Computed values

At the PBE level, tetragonal HfTa₃O₈ [P4/mmm, tetragonal] shows an a of 3.568 Å, a lattice constant c of 9.989 Å, a mass density of 11.09 g cm⁻³ and an avg. NN distance r_NN of 2.159 Å.
According to r2SCAN, LiPt2Sn [P63/mmc] (+0.75% biaxial strain in the (0001) plane) has an a of 4.499 Å, a lattice constant c of 8.100 Å, a mass density of 12.06 g cm⁻³, an avg. NN distance r_NN of 2.683 Å, a min. Li–1NN distance of 2.690 Å and a d_max from Li to its first coordination shell of 3.294 Å.